Calculated properties

Compound & Symmetry & Case & Functional & rms displacement u$_{rms}$ of atoms from their lattice sites [Å] & Largest principal strain against the perfect crystal at equal volume (in any cell, uncertain by up to 2 points) [%] & Average number of Ru neighbors per interstitial atom \\
\hline
hexagonal elemental ruthenium & P6$_3$/mmc & randomly distributed O interstitials, 6.2 for every 100 atomic sites of the perfect crystal & DFT-PBEsol & 0.16 & 1.4 & 4 \\